Simulation summary

At the rev-vdW-DF2 level, B2* → 2 B* on Mo(110) (remark: the saddle has no imaginary mode on a rigid slab) shows a TS bond distance of the cleaving B–B bond of 2.58 angstrom, a net atomic Bader charges summed over the adsorbate in the transition state of -1.21 e and a ΔE<sub>ZPE</sub>‡ for the forward reaction of -0.06 eV.
According to rev-vdW-DF2, BBB_ads → B2_ads + B_ads on aluminum-terminated Al<sub>3</sub>Ta(110) has a TS bond distance of the cleaving B–B bond of 3.14 angstrom, a ν<sub>imag</sub> of the transition state (magnitude, slab frozen) of 135 cm-1, a net atomic Bader charges summed over the adsorbate in the transition state of -4.67 e and a ΔE<sub>ZPE</sub>‡ for the forward reaction of -0.04 eV.